Simulation summary

formula	symmetry	system	functional	remark	result
MnRhAs	No. 186	neutral antisite As on the Mn sublattice, 36-atom cell, from the pure elements	MACE-MPA-0 (machine-learned potential)	-	energy of formation 0.96 eV
ordered In0.6Ga0.4As0.8Sb0.2	No. 160	Hg atom occupying a Ga lattice site (site 2 of 2), 1 in 8	HSE06	-	calculated energy gap between occupied and unoccupied states 0.000 eV
Ga3BN3P	P3m1	(11-20) surface, 6.4 Å film	vdW-DF2	doubtful: it includes the strain energy of another functional's geometry	specific surface energy 1.26 J m-2
Pd5InSe	No. 123	-	r2SCAN-L	-	density of electronic states g(E) within roughly 0.4 eV on either side of the Fermi level 0.425 states/eV per atom
La13Zn2	No. 2	neutral Zn-site vacancy, 30-atom cell, La-rich	PBEsol	-	energy of formation 0.68 eV
Ta2Mo4C5	No. 1	-	HSE06	doubtful: it includes the strain energy of another functional's geometry	Mo6C5–Ta6C5 mixing energy (C2/m endmembers as reference) -18.98 meV atom⁻¹
FeRhNi2	No. 123	-	HSE12s	-	density of electronic states g(E) within roughly 0.4 eV on either side of the Fermi level 0.279 states/eV per atom; spin polarization near the Fermi level -44.81 %; largest local spin magnetic moment μ_spin 3.679 Bohr magnetons
Y9Al3N2	No. 164	neutral antisite Al on the Y sublattice (13-fold site), 28-atom cell	vdW-DF3-opt1	-	density of electronic states g(E) within roughly 0.4 eV on either side of the Fermi level 0.660 states/eV per atom
Al4GaN3As2	No. 1	-	MS-PBEl	-	Ga5N3As2–Al5N3As2 mixing energy (C2 endmembers as reference) 16.41 meV atom⁻¹
Ti2PSe2	No. 166	-	rVV10	-	E_form -1.09 eV atom⁻¹
TiMnRh2	No. 123	-	r²SCAN	-	a-axis length 3.093 Å; c-axis lattice parameter 6.048 Å
SiBiTe3	No. 162	-	rVV10	-	lowest optical phonon frequency at Γ (imaginary shown as negative) 20.17 cm^-1
Rh5Al	P4/mmm	-	PET-OMat-S (machine-learned potential)	-	E_form -0.28 eV atom⁻¹
CaNi2In2	No. 139	-	PBEsol	-	calculated energy band gap 0.00 eV
Pt2CoNiGa2	No. 2	-	PBEsol	-	atomic volume 13.1 Å³ per atom
Mn2GeI6	No. 162	2D sheet, 2 layers	HSEsol	not the ground state	ionization potential 6.32 eV
Ca2Ir3RhP4	No. 21	S atom occupying a P lattice site (site 1 of 3), 1 in 12	PBEsol	-	substitution energy E_sub 0.70 eV
(010)-oriented Hf2ZnSi surface	No. 11	9.2 Å film	r²SCAN	-	specific surface energy 2.21 J m-2
ordered Cs1.5K0.5ScInO4	No. 12	-	SevenNet-l3i5 (machine-learned potential)	-	E_form -2.00 eV atom⁻¹
Mg6STe5	No. 12	-	r²SCAN	doubtful	electron band mass 0.25 mₑ
Hf3Zr3C4N2	P-3m1	neutral Hf vacancy (next to 6 C), 36-atom cell, from the pure elements	vdW-DF2	doubtful: it includes the strain energy of another functional's geometry	energy of formation 6.54 eV
Ag4In2SbAsSe8	No. 8	-	GW (G0W0 from HSE06)	-	calculated energy band gap 2.08 eV
TiV5Mn4	P4/mmm	-	r²SCAN	-	atomic volume 12.3 Å³ per atom
(001)-oriented Ba2VO4 surface	No. 139	6.6 Å film	vdW-DF-cx	doubtful: it includes the strain energy of another functional's geometry	specific surface energy 0.51 J m-2